SnGeSi$_4$ (space group C222$_1$, #20) by LDA => computed band gap 0.4 eV